[a mean-field microkinetic model on r2SCAN+rVV10//rev-vdW-DF2 (worse than guessing on published processes)] thermal ALD of Co on Co(0001) from Co(tmeda)Cl2, then AlH3(N(CH3)3), doses: 10 Pa for 2 s then 100 Pa for 10 s, with 5 s purges, tmeda: tetramethylethylenediamine (remark: this model missed its lab check; the model has no sink for the precursor's carbon, so any that stays limits growth; some by-products' volatility is assumed; saturation is unsure, as dense layers rebuild the surface; the cycles deposit an excess of the co-reactant's metal, with solid AlN favoured; the co-reactant alone keeps depositing its own metal): net Co growth per cycle (100 °C) = 0.00 atoms/nm²